Relaxed structures from a DFT study of Be on B's site next to C on B's site in BN (P63/mmc); at the measured lattice

They can include metastable forms, forms that only their symmetry keeps from distorting, and reference structures, such as a clean host or a free molecule. Many lattices were held, and may come from another functional. Learned potentials proposed many of the starting structures, and made any amorphous part.

A supercell with the defect (46 B, 1 Be, 1 C and 48 N atoms), relaxed in r2SCAN:
96
Lattice="7.512 0 6.661 -7.512 0 6.661 0 -8.6741 -6.661" pbc="T T T"
B 0.011 -7.198 -4.994
B -3.762 -7.946 -1.662
B -1.258 -7.946 -1.675
B 1.244 -7.946 -1.673
B 3.75 -7.946 -1.669
N -2.51 -7.223 -1.667
N -0.006 -7.223 -1.668
N 2.498 -7.223 -1.665
B -2.51 -5.778 -1.667
B -0.007 -5.778 -1.668
B 2.497 -5.777 -1.666
N -1.258 -5.055 -1.666
N 1.246 -5.055 -1.666
B 1.244 -3.609 -1.662
N -0.006 -2.886 -1.664
N 3.753 -8.025 1.666
N -6.251 -7.949 1.667
N -3.746 -7.948 1.667
N -1.248 -7.945 1.668
N 1.248 -7.944 1.667
N 6.273 -7.855 1.665
B -5.009 -7.234 1.667
B -2.502 -7.223 1.667
B -0.009 -7.212 1.668
B 2.503 -7.249 1.667
B 5.043 -7.221 1.666
N -5.006 -5.781 1.667
N -2.502 -5.777 1.667
N -0.001 -5.774 1.667
N 2.521 -5.811 1.667
N 5.001 -5.775 1.667
B -3.759 -5.074 1.667
B 1.268 -5.075 1.666
B 3.764 -5.058 1.667
B -6.246 -5.041 1.668
B -1.256 -5.038 1.666
N -3.772 -3.626 1.666
N -1.266 -3.59 1.665
N 1.278 -3.643 1.665
N 3.77 -3.616 1.667
B -2.543 -2.893 1.665
B 0.035 -2.893 1.665
B 2.52 -2.894 1.666
N 0.082 -1.495 1.665
N 2.54 -1.45 1.666
N -2.651 -1.44 1.665
Be -1.241 -0.71 1.665
B 1.274 -0.741 1.666
B -1.258 -7.946 5.006
B 1.244 -7.946 5.003
N -2.51 -7.223 4.997
N -0.006 -7.223 4.998
N 2.498 -7.223 4.995
B -2.51 -5.778 4.997
B -0.007 -5.778 4.998
B 2.497 -5.777 4.996
N -3.762 -5.054 4.996
N -1.258 -5.055 4.996
N 1.246 -5.055 4.996
N 3.75 -5.054 4.995
B -3.763 -3.609 4.997
B -1.258 -3.609 4.993
B 1.244 -3.609 4.992
B 3.749 -3.609 4.993
B 6.254 -3.609 4.998
N -5.014 -2.886 4.995
N -2.51 -2.886 4.993
N -0.006 -2.886 4.995
N 2.498 -2.886 4.996
N 5.002 -2.886 4.998
B -5.015 -1.44 5.003
B -2.51 -1.44 4.994
B -0.007 -1.441 4.983
B 2.497 -1.44 4.988
B 5.002 -1.44 4.998
N -3.762 -0.717 4.994
N -1.258 -0.718 4.987
N 1.246 -0.717 4.995
N 3.75 -0.717 4.996
N 6.254 -0.718 5.005
N 0.02 -5.748 8.329
B -1.244 -5.054 8.329
N -1.241 -3.606 8.329
N 1.265 -3.588 8.329
B -2.493 -2.888 8.329
B 0.006 -2.883 8.329
B 2.516 -2.89 8.328
N -2.484 -1.442 8.328
N 0.016 -1.436 8.329
N 2.527 -1.409 8.328
B -3.736 -0.722 8.328
B -1.242 -0.715 8.329
B 1.245 -0.698 8.328
C 3.736 -0.741 8.327
B -0.007 -1.441 11.669
N 1.246 -0.717 11.658

A supercell with the defect (46 B, 1 Be, 1 C and 48 N atoms), relaxed in HSE06:
96
Lattice="7.512 0 6.661 -7.512 0 6.661 0 -8.6741 -6.661" pbc="T T T"
B 0.013 -7.199 -4.993
B -3.763 -7.943 -1.662
B -1.259 -7.944 -1.676
B 1.243 -7.944 -1.673
B 3.749 -7.944 -1.669
N -2.511 -7.221 -1.667
N -0.007 -7.221 -1.668
N 2.497 -7.221 -1.665
B -2.511 -5.776 -1.667
B -0.008 -5.776 -1.668
B 2.496 -5.775 -1.666
N -1.259 -5.053 -1.665
N 1.245 -5.053 -1.665
B 1.243 -3.607 -1.661
N -0.007 -2.884 -1.663
N -6.249 -7.951 1.667
N 3.754 -8.03 1.666
N -3.745 -7.95 1.667
N -1.246 -7.947 1.667
N 1.249 -7.946 1.666
N 6.274 -7.855 1.667
B 2.505 -7.252 1.666
B -5.008 -7.236 1.667
B -2.501 -7.225 1.667
B -0.007 -7.214 1.667
B 5.042 -7.224 1.666
N -5.005 -5.783 1.668
N -2.501 -5.779 1.667
N 0 -5.776 1.665
N 2.523 -5.813 1.666
N 5.002 -5.777 1.668
B -3.759 -5.076 1.667
B 1.27 -5.078 1.665
B 3.765 -5.06 1.667
B -6.245 -5.042 1.668
B -1.255 -5.04 1.665
N -3.771 -3.628 1.666
N -1.265 -3.592 1.663
N 1.28 -3.646 1.664
N 3.771 -3.619 1.667
B -2.543 -2.895 1.664
B 0.036 -2.896 1.663
B 2.521 -2.897 1.665
N 0.085 -1.498 1.662
N 2.542 -1.453 1.666
N -2.654 -1.442 1.664
Be -1.241 -0.713 1.664
B 1.276 -0.743 1.665
B -1.26 -7.944 5.008
B 1.243 -7.944 5.005
N -2.511 -7.221 4.998
N -0.007 -7.221 4.999
N 2.497 -7.221 4.996
B -2.511 -5.775 4.997
B -0.008 -5.776 4.998
B 2.496 -5.775 4.996
N -3.763 -5.052 4.996
N -1.259 -5.053 4.996
N 1.245 -5.053 4.996
N 3.749 -5.052 4.995
B -3.764 -3.607 4.998
B -1.259 -3.607 4.992
B 1.243 -3.607 4.991
B 3.748 -3.607 4.993
B 6.253 -3.607 4.999
N -5.015 -2.884 4.996
N -2.511 -2.884 4.993
N -0.007 -2.884 4.993
N 2.497 -2.884 4.995
N 5.001 -2.884 4.999
B -5.016 -1.438 5.005
B -2.511 -1.438 4.993
B -0.008 -1.439 4.981
B 2.496 -1.438 4.987
B 5.001 -1.438 4.999
N -3.763 -0.715 4.995
N -1.259 -0.716 4.986
N 1.245 -0.715 4.994
N 3.749 -0.715 4.997
N 6.253 -0.716 5.007
N 0.021 -5.749 8.329
B -1.243 -5.056 8.329
N -1.24 -3.608 8.33
N 1.267 -3.589 8.329
B -2.491 -2.89 8.329
B 0.007 -2.884 8.329
B 2.517 -2.89 8.328
N -2.482 -1.444 8.328
N 0.018 -1.438 8.328
N 2.53 -1.41 8.327
B -3.735 -0.724 8.328
B -1.24 -0.717 8.328
B 1.247 -0.699 8.328
C 3.736 -0.743 8.326
B -0.008 -1.439 11.672
N 1.245 -0.715 11.66

A supercell with the defect (46 B, 1 Be, 1 C and 48 N atoms), relaxed in PBEsol:
96
Lattice="7.512 0 6.661 -7.512 0 6.661 0 -8.6741 -6.661" pbc="T T T"
B 0.015 -7.198 -4.994
B -3.765 -7.945 -1.661
B -1.261 -7.946 -1.677
B 1.242 -7.946 -1.675
B 3.747 -7.945 -1.67
N -2.512 -7.223 -1.668
N -0.008 -7.223 -1.67
N 2.496 -7.223 -1.667
B -2.513 -5.777 -1.668
B -0.009 -5.778 -1.669
B 2.495 -5.777 -1.666
N -1.26 -5.054 -1.666
N 1.244 -5.054 -1.665
B 1.242 -3.609 -1.659
N -0.008 -2.886 -1.661
N 3.755 -8.025 1.666
N -6.248 -7.949 1.667
N -3.744 -7.948 1.668
N -1.245 -7.945 1.668
N 1.25 -7.944 1.667
N 6.274 -7.855 1.666
B -5.006 -7.234 1.667
B -2.499 -7.223 1.668
B -0.005 -7.213 1.668
B 2.507 -7.25 1.666
B 5.039 -7.223 1.666
N -5.004 -5.782 1.668
N -2.499 -5.777 1.667
N 0.001 -5.774 1.666
N 2.524 -5.811 1.666
N 5.003 -5.775 1.668
B -3.757 -5.074 1.668
B 1.271 -5.076 1.665
B 3.766 -5.057 1.668
B -6.244 -5.04 1.668
B -1.253 -5.038 1.666
N -3.769 -3.626 1.666
N -1.263 -3.59 1.664
N 1.281 -3.644 1.664
N 3.772 -3.616 1.667
B -2.539 -2.892 1.665
B 0.037 -2.896 1.663
B 2.521 -2.894 1.666
N 0.085 -1.496 1.663
N -2.649 -1.441 1.664
N 2.543 -1.45 1.666
Be -1.241 -0.713 1.664
B 1.277 -0.74 1.665
B -1.261 -7.946 5.008
B 1.242 -7.946 5.006
N -2.512 -7.223 4.998
N -0.008 -7.223 5
N 2.496 -7.223 4.997
B -2.513 -5.777 4.997
B -0.009 -5.778 4.998
B 2.495 -5.777 4.996
N -3.764 -5.054 4.996
N -1.26 -5.054 4.996
N 1.244 -5.054 4.995
N 3.748 -5.054 4.994
B -3.765 -3.609 4.999
B -1.261 -3.609 4.992
B 1.242 -3.609 4.99
B 3.747 -3.609 4.992
B 6.252 -3.609 4.999
N -5.016 -2.885 4.998
N -2.512 -2.886 4.993
N -0.008 -2.886 4.991
N 2.496 -2.886 4.993
N 5 -2.886 4.998
B -5.018 -1.44 5.007
B -2.512 -1.44 4.994
B -0.009 -1.441 4.979
B 2.494 -1.44 4.985
B 5 -1.44 4.998
N -3.764 -0.717 4.996
N -1.26 -0.717 4.985
N 1.244 -0.717 4.991
N 3.748 -0.717 4.995
N 6.252 -0.717 5.008
N 0.022 -5.748 8.329
B -1.243 -5.056 8.33
N -1.24 -3.607 8.33
N 1.267 -3.588 8.329
B -2.49 -2.888 8.329
B 0.008 -2.883 8.33
B 2.518 -2.887 8.328
N -2.481 -1.443 8.328
N 0.018 -1.437 8.329
N 2.529 -1.409 8.328
B -3.733 -0.721 8.328
B -1.239 -0.715 8.329
B 1.249 -0.699 8.328
C 3.737 -0.739 8.327
B -0.009 -1.441 11.673
N 1.244 -0.717 11.662

A supercell with the defect (46 B, 1 Be, 1 C and 48 N atoms), relaxed in RPBE:
96
Lattice="7.512 0 6.661 -7.512 0 6.661 0 -8.6741 -6.661" pbc="T T T"
B 0.013 -7.199 -4.994
B -3.764 -7.945 -1.662
B -1.26 -7.945 -1.679
B 1.243 -7.946 -1.675
B 3.748 -7.945 -1.669
N -2.511 -7.222 -1.668
N -0.007 -7.223 -1.67
N 2.497 -7.222 -1.666
B -2.512 -5.777 -1.667
B -0.008 -5.777 -1.668
B 2.496 -5.777 -1.666
N -1.259 -5.054 -1.665
N 1.245 -5.054 -1.665
B 1.243 -3.608 -1.659
N -0.007 -2.886 -1.661
N -6.25 -7.95 1.667
N 3.755 -8.023 1.666
N -3.745 -7.948 1.667
N -1.246 -7.946 1.667
N 1.25 -7.944 1.667
N 6.273 -7.857 1.666
B -5.007 -7.235 1.667
B -2.5 -7.224 1.667
B -0.007 -7.213 1.667
B 2.506 -7.249 1.666
B 5.041 -7.222 1.666
N -5.005 -5.782 1.668
N -2.5 -5.777 1.667
N 0 -5.774 1.666
N 2.523 -5.811 1.666
N 5.002 -5.775 1.668
B -3.758 -5.074 1.667
B 1.27 -5.076 1.665
B 3.765 -5.058 1.667
B -6.245 -5.041 1.668
B -1.254 -5.038 1.665
N -3.77 -3.627 1.666
N -1.264 -3.591 1.664
N 1.279 -3.644 1.664
N 3.771 -3.616 1.667
B -2.54 -2.894 1.664
B 0.036 -2.895 1.663
B 2.52 -2.894 1.665
N 0.082 -1.495 1.663
N 2.541 -1.45 1.666
N -2.646 -1.442 1.664
Be -1.24 -0.713 1.664
B 1.275 -0.741 1.665
B -1.26 -7.945 5.01
B 1.243 -7.945 5.006
N -2.511 -7.222 4.999
N -0.007 -7.222 5
N 2.497 -7.222 4.996
B -2.512 -5.777 4.998
B -0.008 -5.777 4.998
B 2.496 -5.777 4.996
N -3.763 -5.054 4.996
N -1.259 -5.054 4.996
N 1.245 -5.054 4.995
N 3.749 -5.054 4.995
B -3.764 -3.608 4.998
B -1.26 -3.609 4.991
B 1.243 -3.609 4.99
B 3.748 -3.609 4.993
B 6.253 -3.609 5
N -5.015 -2.885 4.998
N -2.511 -2.885 4.992
N -0.007 -2.886 4.991
N 2.497 -2.885 4.994
N 5.001 -2.885 4.999
B -5.017 -1.439 5.006
B -2.512 -1.44 4.992
B -0.008 -1.44 4.978
B 2.495 -1.44 4.986
B 5.001 -1.44 5
N -3.763 -0.717 4.996
N -1.259 -0.717 4.981
N 1.245 -0.717 4.992
N 3.749 -0.717 4.995
N 6.253 -0.717 5.011
N 0.021 -5.749 8.329
B -1.244 -5.056 8.329
N -1.241 -3.607 8.329
N 1.266 -3.588 8.329
B -2.492 -2.889 8.328
B 0.007 -2.884 8.329
B 2.517 -2.889 8.328
N -2.482 -1.443 8.328
N 0.017 -1.437 8.329
N 2.527 -1.411 8.327
B -3.735 -0.722 8.328
B -1.24 -0.715 8.328
B 1.247 -0.699 8.328
C 3.737 -0.74 8.326
B -0.008 -1.44 11.675
N 1.245 -0.717 11.662
